crystal & system & method & remark & density of states within about 0.2 eV of the Fermi level [states/eV per atom] \\
\hline
ZrSeTe & sheet, +1% biaxial strain in its plane & PW91 & doubtful & 0.171 \\